DFT results

[DFT (r2SCAN)] monoclinic Ni2Mg3La3 (C2/m) (remark: metallic, and in good metals electrons carry most of the heat): bulk-to-shear modulus ratio = 2.22, speed of longitudinal sound waves = 3.84 km s⁻¹, transverse elastic wave velocity v_t = 2.04 km s⁻¹, Debye velocity = 2.27 km s⁻¹, Debye temperature θ_D = 231 K, lower limit of lattice thermal conductivity = 0.51 W/mK
[DFT (r2SCAN)] monoclinic Hf2MgNa2S6 (C2/m): bulk-to-shear modulus ratio = 1.52, speed of longitudinal sound waves = 4.41 km s⁻¹, transverse elastic wave velocity v_t = 2.61 km s⁻¹, Debye velocity = 2.89 km s⁻¹, Debye temperature θ_D = 309 K, lower limit of lattice thermal conductivity = 0.69 W/mK
[DFT (r2SCAN)] tetragonal InY2CaN (P4/mmm) (remark: metallic, and in good metals electrons carry most of the heat): bulk-to-shear modulus ratio = 1.22, speed of longitudinal sound waves = 5.74 km s⁻¹, transverse elastic wave velocity v_t = 3.59 km s⁻¹, Debye velocity = 3.96 km s⁻¹, Debye temperature θ_D = 417 K, lower limit of lattice thermal conductivity = 0.90 W/mK
[DFT (r2SCAN)] orthorhombic Al10Fe2Y (Cmcm) (remark: metallic, and in good metals electrons carry most of the heat): bulk-to-shear modulus ratio = 1.35, speed of longitudinal sound waves = 7.21 km s⁻¹, transverse elastic wave velocity v_t = 4.40 km s⁻¹, Debye velocity = 4.85 km s⁻¹, Debye temperature θ_D = 582 K, lower limit of lattice thermal conductivity = 1.4 W/mK
[DFT (r2SCAN)] tetragonal Ir2CeP2 (P4/nmm) (remark: metallic, and in good metals electrons carry most of the heat): bulk-to-shear modulus ratio = 2.02, speed of longitudinal sound waves = 5.16 km s⁻¹, transverse elastic wave velocity v_t = 2.82 km s⁻¹, Debye velocity = 3.14 km s⁻¹, Debye temperature θ_D = 367 K, lower limit of lattice thermal conductivity = 0.93 W/mK
[DFT (r2SCAN)] Sc2Pt4GaSi (Amm2) (remark: metallic, and in good metals electrons carry most of the heat): bulk-to-shear modulus ratio = 2.61, speed of longitudinal sound waves = 4.64 km s⁻¹, transverse elastic wave velocity v_t = 2.33 km s⁻¹, Debye velocity = 2.62 km s⁻¹, Debye temperature θ_D = 308 K, lower limit of lattice thermal conductivity = 0.81 W/mK
[DFT (r2SCAN)] orthorhombic perovskite OsSrO3 (remark: metallic, and in good metals electrons carry most of the heat): bulk-to-shear modulus ratio = 2.71, speed of longitudinal sound waves = 5.83 km s⁻¹, transverse elastic wave velocity v_t = 2.90 km s⁻¹, Debye velocity = 3.25 km s⁻¹, Debye temperature θ_D = 419 K, lower limit of lattice thermal conductivity = 1.2 W/mK
[DFT (r2SCAN)] orthorhombic WScSi (Pnma) (remark: metallic, and in good metals electrons carry most of the heat): bulk-to-shear modulus ratio = 1.60, speed of longitudinal sound waves = 5.93 km s⁻¹, transverse elastic wave velocity v_t = 3.47 km s⁻¹, Debye velocity = 3.84 km s⁻¹, Debye temperature θ_D = 446 K, lower limit of lattice thermal conductivity = 1.1 W/mK
[r2SCAN+rVV10] Y4SiTeSe2 (P2/m) (remark: metallic, and in good metals electrons carry most of the heat): bulk-to-shear modulus ratio = 1.61, speed of longitudinal sound waves = 4.99 km s⁻¹, transverse elastic wave velocity v_t = 2.91 km s⁻¹, Debye velocity = 3.22 km s⁻¹, Debye temperature θ_D = 326 K, lower limit of lattice thermal conductivity = 0.69 W/mK
[DFT (r2SCAN)] Y3Cu2Zn4 (C2/m) (remark: metallic, and in good metals electrons carry most of the heat): bulk-to-shear modulus ratio = 2.63, speed of longitudinal sound waves = 4.23 km s⁻¹, transverse elastic wave velocity v_t = 2.13 km s⁻¹, Debye velocity = 2.39 km s⁻¹, Debye temperature θ_D = 264 K, lower limit of lattice thermal conductivity = 0.65 W/mK
[DFT (r2SCAN)] tetragonal Pt3Sc2Y (P4/mmm) (remark: metallic, and in good metals electrons carry most of the heat): bulk-to-shear modulus ratio = 3.20, speed of longitudinal sound waves = 4.19 km s⁻¹, transverse elastic wave velocity v_t = 1.97 km s⁻¹, Debye velocity = 2.21 km s⁻¹, Debye temperature θ_D = 248 K, lower limit of lattice thermal conductivity = 0.64 W/mK
[DFT (r2SCAN)] monoclinic Rh2CoLa8 (C2/m) (remark: metallic, and in good metals electrons carry most of the heat): bulk-to-shear modulus ratio = 2.19, speed of longitudinal sound waves = 2.54 km s⁻¹, transverse elastic wave velocity v_t = 1.35 km s⁻¹, Debye velocity = 1.51 km s⁻¹, Debye temperature θ_D = 143 K, lower limit of lattice thermal conductivity = 0.29 W/mK
[DFT (r2SCAN)] rhombohedral Al5Zn12Ca2 (R-3m) (remark: metallic, and in good metals electrons carry most of the heat): bulk-to-shear modulus ratio = 1.69, speed of longitudinal sound waves = 5.10 km s⁻¹, transverse elastic wave velocity v_t = 2.93 km s⁻¹, Debye velocity = 3.26 km s⁻¹, Debye temperature θ_D = 382 K, lower limit of lattice thermal conductivity = 0.95 W/mK
[DFT (r2SCAN)] La4Ni3Ge (Pmm2) (remark: metallic, and in good metals electrons carry most of the heat): bulk-to-shear modulus ratio = 3.61, speed of longitudinal sound waves = 3.39 km s⁻¹, transverse elastic wave velocity v_t = 1.53 km s⁻¹, Debye velocity = 1.72 km s⁻¹, Debye temperature θ_D = 178 K, lower limit of lattice thermal conductivity = 0.44 W/mK
[DFT (r2SCAN)] tetragonal Zn12Ti (I4/mmm) (remark: metallic, and in good metals electrons carry most of the heat): bulk-to-shear modulus ratio = 1.74, speed of longitudinal sound waves = 4.92 km s⁻¹, transverse elastic wave velocity v_t = 2.80 km s⁻¹, Debye velocity = 3.12 km s⁻¹, Debye temperature θ_D = 382 K, lower limit of lattice thermal conductivity = 0.99 W/mK
[DFT (r2SCAN)] trigonal W3V8Hf (P3m1) (remark: metallic, and in good metals electrons carry most of the heat): bulk-to-shear modulus ratio = 2.68, speed of longitudinal sound waves = 5.55 km s⁻¹, transverse elastic wave velocity v_t = 2.77 km s⁻¹, Debye velocity = 3.11 km s⁻¹, Debye temperature θ_D = 379 K, lower limit of lattice thermal conductivity = 1.0 W/mK
[DFT (r2SCAN)] tetragonal Bi2ErO4Cl (P4/mmm): bulk-to-shear modulus ratio = 1.86, speed of longitudinal sound waves = 3.98 km s⁻¹, transverse elastic wave velocity v_t = 2.23 km s⁻¹, Debye velocity = 2.48 km s⁻¹, Debye temperature θ_D = 290 K, lower limit of lattice thermal conductivity = 0.72 W/mK
[DFT (r2SCAN)] orthorhombic Ga2Pt5Ba (Immm) (remark: metallic, and in good metals electrons carry most of the heat): bulk-to-shear modulus ratio = 2.60, speed of longitudinal sound waves = 3.85 km s⁻¹, transverse elastic wave velocity v_t = 1.94 km s⁻¹, Debye velocity = 2.18 km s⁻¹, Debye temperature θ_D = 246 K, lower limit of lattice thermal conductivity = 0.62 W/mK
[DFT (r2SCAN)] trigonal Co3VTi2 (P-3m1) (remark: metallic, and in good metals electrons carry most of the heat): bulk-to-shear modulus ratio = 2.05, speed of longitudinal sound waves = 6.41 km s⁻¹, transverse elastic wave velocity v_t = 3.49 km s⁻¹, Debye velocity = 3.89 km s⁻¹, Debye temperature θ_D = 494 K, lower limit of lattice thermal conductivity = 1.4 W/mK
[DFT (r2SCAN)] rhombohedral Al7Mg2Ca3 (R-3m) (remark: metallic, and in good metals electrons carry most of the heat): bulk-to-shear modulus ratio = 1.40, speed of longitudinal sound waves = 6.90 km s⁻¹, transverse elastic wave velocity v_t = 4.17 km s⁻¹, Debye velocity = 4.61 km s⁻¹, Debye temperature θ_D = 495 K, lower limit of lattice thermal conductivity = 1.1 W/mK
[r2SCAN+U] KTiF4 (Pnma): bulk-to-shear modulus ratio = 1.75, speed of longitudinal sound waves = 4.66 km s⁻¹, transverse elastic wave velocity v_t = 2.65 km s⁻¹, Debye velocity = 2.95 km s⁻¹, Debye temperature θ_D = 352 K, lower limit of lattice thermal conductivity = 0.89 W/mK
[DFT (r2SCAN)] tetragonal Al3La5 (I4/mcm) (remark: metallic, and in good metals electrons carry most of the heat): bulk-to-shear modulus ratio = 2.23, speed of longitudinal sound waves = 3.44 km s⁻¹, transverse elastic wave velocity v_t = 1.82 km s⁻¹, Debye velocity = 2.04 km s⁻¹, Debye temperature θ_D = 194 K, lower limit of lattice thermal conductivity = 0.40 W/mK
[r2SCAN+rVV10] rhombohedral PtNiTe3 (R-3m) (remark: metallic, and in good metals electrons carry most of the heat): bulk-to-shear modulus ratio = 2.02, speed of longitudinal sound waves = 3.18 km s⁻¹, transverse elastic wave velocity v_t = 1.74 km s⁻¹, Debye velocity = 1.94 km s⁻¹, Debye temperature θ_D = 203 K, lower limit of lattice thermal conductivity = 0.46 W/mK
[r2SCAN+rVV10] monoclinic As2P (C2/m): bulk-to-shear modulus ratio = 1.49, speed of longitudinal sound waves = 3.36 km s⁻¹, transverse elastic wave velocity v_t = 2.00 km s⁻¹, Debye velocity = 2.22 km s⁻¹, Debye temperature θ_D = 224 K, lower limit of lattice thermal conductivity = 0.47 W/mK